DFT results

Task: estimate the PBE+D3(BJ) result for hexagonal SbVS4 (P6_3/mmc).
Answer: formation energy -0.43 eV/atom

Q: What does MACE-MPA-0+D3(BJ) (machine-learned potential) give for trigonal Sn2SSe3 (P3m1)?
A: The formation energy is -0.44 eV/atom.